crystal	symmetry	case	method	remark	result
Hf₂VFeAl₂ intermetallic	Amm2	-	r2SCAN	-	modulus of rigidity 79 GPa; Young's modulus 197 GPa
Mg₆Pt intermetallic	Cmcm	-	r2SCAN	-	ρ 3.96 g/cm3; energy above the convex hull of competing phases 7 meV/atom; E_coh 2.62 eV/atom; electronic DOS g(E_F) 0.36 per eV per atom
SnHgAg₂SeS₃(010) surface	Cm	-	r2SCAN	on (010), next to Ag, Hg and S	E_FS(H₂ dissociation, adjacent fragments, r²SCAN) 0.12 eV
ZnCdSeS	R3m	-	HSE06+D3	-	formation enthalpy -0.79 eV/atom
Zr₅O₂N	C2/c	Clᵢ defect	r2SCAN	with one O atom pushed out of its site, with the framework broken	Cl–host binding energy for a single guest atom 0.03 eV
Mg5Te4S	I-4	-	r²SCAN+rVV10	-	magnetic moment 0.00 μB per atom
GdFe2SiC	Cmcm	-	r2SCAN	-	maximum on-site magnetic moment 6.96 μB; magnetization 0.00 T; Fermi-level spin polarization magnitude 0.00 %; ferromagnetic stabilization energy relative to the lowest competing magnetic order -91 meV per magnetic atom
rock-salt zirconium mononitride(100) surface	-	-	the study of adsorption in HSE06 (starting from r²SCAN's structures)	-	CO adsorption energy (HSE06) -0.885 eV
Zr3GeAs5	Pm	(001) surface	the study of adsorption in HSE06+D4 (starting from r²SCAN's structures)	-	HSE06-D4 E_ad of H -0.26 eV; HSE06-D4 E_ad of S -1.71 eV; HSE06+D4 adsorption energy difference (H minus S) 1.45 eV
Ta₃W intermetallic	Immm	Nᵢ defect	revTPSS	-	N–host binding energy for a single guest atom 2.10 eV; ΔV on adding one N atom 6.7 Å3; difference in total cell magnetic moment (with minus without one interstitial N atom) 0.00 μB
Ca₃Sn₂O₇ (calcium tin oxide)	Cmc2₁	-	r²SCAN+U, scaled to measurement	-	r2SCAN+U-derived photon energy of Mn(II) emission 2.07 eV
ZrCoP (zirconium cobalt phosphide)	Pnma	-	r2SCAN	-	magnetic moment 0.00 μB per atom